Simulation summary

Task: estimate the r²SCAN result for Al8Fe5 (I-43m).
Answer: largest atomic moment 2.39 μB, magnetisation 0.00 T, size of the spin polarisation at Fermi level 0.00 % and lead of parallel spins over the best other order -31 meV per magnetic atom

Task: estimate the r²SCAN result for RhFeMn2 (F-43m).
Answer: largest atomic moment 3.86 μB, magnetisation 0.62 T, size of the spin polarisation at Fermi level 9 % and lead of parallel spins over the best other order -118 meV per magnetic atom

Q: What does HSE06 give for HfNiF6 (Fm-3m) (remark: the magnetic order is undecided)?
A: The largest atomic moment is 1.78 μB and the magnetisation is 0.00 T.

Q: What does r²SCAN+U give for SrMn(SeO3)2 (P21/c)?
A: The largest atomic moment is 4.18 μB, the magnetisation is 0.00 T and the lead of parallel spins over the best other order is -5 meV per magnetic atom.

Task: estimate the r²SCAN result for SrLaN2 (C2/m).
Answer: largest atomic moment 0.08 μB, magnetisation 0.00 T and size of the spin polarisation at Fermi level 99 %

Task: estimate the r²SCAN+U result for PbNi7B16O32 (C2).
Answer: largest atomic moment 1.73 μB, magnetisation 0.05 T and lead of parallel spins over the best other order -5 meV per magnetic atom

Q: What does HSE06 give for BiMnO5As (P-1)?
A: The largest atomic moment is 4.21 μB, the magnetisation is 0.00 T and the lead of parallel spins over the best other order is -4 meV per magnetic atom.

Task: estimate the BEEF-vdW result for Al6Fe5 (I4/mmm).
Answer: largest atomic moment 1.65 μB, magnetisation 0.00 T, size of the spin polarisation at Fermi level 0.00 % and lead of parallel spins over the best other order -27 meV per magnetic atom